| crystal | space group | theory | remark | E_form [eV/atom] |
|---|---|---|---|---|
| LiSbSe2 | I41/amd | LAK | doubtful: it includes the strain energy of another functional's geometry | -0.61 |